Simulation summary

1. BaLaRuIn$_2$ in No. 123: DFT-r2SCAN real relative permittivity (n² − k²) at 633 nm 7.4, absorptive part ε$_2$ of the complex permittivity for 633 nm light 13
2. Ra$_2$LaCu$_2$TaO$_8$ in No. 123: DFT-r2SCAN in-plane (ab) hole effective mass 0.42 mₑ
3. Na$_2$TlMnCl$_8$ in No. 2: r2SCAN+U+rVV10 magnitude of the Mn spin magnetic moment with spin-orbit coupling 3.76 Bohr magnetons, net spin magnetic moment including spin–orbit interaction 4.00 μB per formula unit
4. SrIn$_2$NpBr$_8$ in No. 10: r2SCAN+rVV10 shifted to the HSE06 gap RI at 589 nm (27° from the c axis) 1.69, n(589 nm) at 23° from the a axis 1.80, refractive index for 589 nm light polarised parallel to the b-axis 1.97
5. ordered Zr$_{0.75}$Ti$_{0.25}$Sb in No. 146: DFT-r2SCAN occupation n_5p per Sb atom 3.5, centroid of the occupied Sb 5p PDOS (E$_F$ = 0) -3.30 eV
6. BaPtZnIn in No. 160: DFT-r2SCAN bulk modulus B 56 GPa
7. K4AuBr3 in Cmmm: r2SCAN+rVV10 average Bader charge of K 0.83 e, average Bader charge of Au -0.80 e, average Bader charge of Br -0.84 e
8. Ca$_5$Au$_2$ in No. 15: DFT-r2SCAN ρλ along the worst axis 24.5 ×10⁻¹⁶ Ω m²
9. LaAc$_3$Cr$_4$O$_{12}$ in No. 6: r2SCAN+U magnitude of the Cr spin magnetic moment with spin-orbit coupling 2.36 Bohr magnetons
10. CsK(BH4)2 in R-3m: DFT-r2SCAN volume per atom 14.0 Å³ per atom
11. Y2Pt4ZnGe3 in P-4m2: DFT-r2SCAN occupation n_4d per Y atom 2.0, centroid of the occupied Y 4d PDOS (E$_F$ = 0) -2.77 eV, occupation n_5d per Pt atom 9.0, centroid of the occupied Pt 5d PDOS (E$_F$ = 0) -3.99 eV, occupation n_3d per Zn atom 10, centroid of the occupied Zn 3d PDOS (E$_F$ = 0) -7.48 eV
12. CoV$_2$O$_6$·2H$_2$O in No. 62: r2SCAN+U electron effective mass m* 8.50 mₑ
13. Ca$_2$Rh$_5$Sn$_4$ in No. 69: DFT-r2SCAN Rh–Sn nearest-neighbor distance 2.57 Å, Ca–Sn nearest-neighbor distance 3.38 Å
14. FrV(SO$_4$)$_2$ in No. 147: r2SCAN+U calculated minimum direct energy gap 1.78 eV, calculated band gap including spin-orbit coupling 1.55 eV
15. Pt$_3$Ge$_2$ in No. 62: DFT-r2SCAN C44 58.1 GPa, C55 44.4 GPa, C66 75.0 GPa
16. RhPt2Cu in Cmmm: DFT-r2SCAN calculated band gap including spin-orbit coupling 0.00 eV